1. zircon-type calcium chromate, under biaxial strain of -1.5% in the (001) plane: revPBE m_h* (harmonic average over directions) 4.956 mₑ, ΔE vs. the undeformed cell 2.229 meV/atom, average of the two in-plane principal stresses (tension taken as positive) -1.659 GPa